With rev-vdW-DF2, we obtain for CH₃OH_ads on ruthenium (0001) (remark: this method missed its lab check) an adsorption energy (negative values indicate binding) of -0.76 eV and a formation energy E_f with respect to gaseous CH₄, H₂O and H₂ of 0.41 eV.
Calculations on Pt(MeCp)Me3 adsorbed on Mo(110), with half a layer of O in threefold hollows (2×1) (coverage 0.89 per nm², intact) with r²SCAN+rVV10 (remark: not checked against measurements) yield an E_ads (negative for stable adsorption) of -1.02 eV.